* gaseous C2H7Si2 (SMILES [CH]1[SiH2]C[SiH2]1): ωB97M-V//ωB97X-D3(BJ) (remark: not checked against measurements) adiabatic ionization energy (AIE) including structural rearrangement of the cation 6.43 eV
* amorphous SiO2 surface with a coverage of 4.1 OH/nm², etch step (*O)SiF3 + CF4(g) → *OCF3 + SiF4(g) (CF4 breaking the last Si-O back bond; once the site has reacted with 2 HF), reacting Si initially has nearest neighbors F at 1.56, 1.57 and 1.57 Å and O at 1.60 Å and loses its bond to the one at 1.60 Å, 1.45 nm² cell: rev-vdW-DF2//r2SCAN+rVV10 (remark: r2SCAN+rVV10 missed its lab check on barriers; one patch of a glass that a learned potential made; one site of one small amorphous model; the surface is metastable, as it has a lower form) activation barrier relative to the adsorbed reactants 2.67 eV, relative TS energy (separated reactants = 0) 2.46 eV, Ea,rev (from adsorbed products) 2.59 eV, overall Ea (max. rise from any state to a later one, incl. desorption) 2.67 eV
* WC in P-6m2, 1/3[11-20](0001) slip: r2SCAN meta-GGA (remark: not checked against measurements) unstable stacking fault energy γ_usf with relaxation only normal to the slip plane 4533 mJ/m², u_max/u_slip on the γ-line, with relaxation only perpendicular to the slip plane 0.5, peak restoring shear stress from the GSFE curve, normal-only relaxation 54.92 GPa
* N atom transfer from adsorbed CH2N to the Si-terminated (112) surface of tetragonal WSi2, leaving CH2*: harmonic transition-state theory on RPBE//rev-vdW-DF2 (remark: the surface itself rearranges) log10 of the forward rate constant in s⁻¹ at 200 °C 2.3, log10 of the forward rate constant in s⁻¹ at 300 °C 4.2, log10 of the forward rate constant in s⁻¹ at 400 °C 5.6, base-10 logarithm of the per-site reverse rate constant in s⁻¹ at 300 °C and unit coverages 0.3
* elementary step cyclo[C(CHCH2)CHCHCHCH]* → cyclo[C(CCH2)CHCHCHCH]* + H* on the Al/Ir-terminated IrAl(110) surface: r2SCAN+rVV10//rev-vdW-DF2 (remark: not checked against measurements) reaction energy with each species adsorbed separately 0.39 eV
* fluorinated (-111) facet of m-HfO2 (θ_F = 18.3 nm⁻²), surface Hf atom (bonded to 5 F and O, and to N of the adsorbate; 0.1 Å below the adsorbate-free surface's top heavy atom) beside intact adsorbed SiMe3(NMe2), coverage 0.76 × 10¹⁴ cm⁻²: PBEsol ΔSCF on r2SCAN+rVV10 geometries (remark: its lab check passed, but had no case like this; the surface is metastable, as it has a lower form; its calibration, in a metal, may not carry over; a bond of the surface opens; less sure for a transition metal in a compound) hafnium 4f7/2 ionisation energy referred to the adsorbate-free surface's vacuum level after calibration against a single measured line 24.43 eV
* β-Si3N4 in P63/m, point defect Ta_{i}, charge +1, spin 1, about S6 symmetry, nucleus: Si with 4 N at 1.72 to 1.76 Å, 3.48 Å from the atom with the most spin, mean of 6 alike: HSE06 hybrid DFT spin-up minus spin-down electron count in the atom's Voronoi cell 0.005 electrons, l = 0 projected spin population in the atom's PAW sphere 0.001 electrons, atomic p spin population ρp (PAW sphere) 0.001 electrons
* SiH2N(CH3)2* → SiHN(CH3)2* + H* on the Si-terminated C54-TiSi2(111) surface: r2SCAN+rVV10//rev-vdW-DF2 (remark: the same calculation in rev-vdW-DF2 missed its lab check) activation barrier relative to the adsorbed reactant 0.70 eV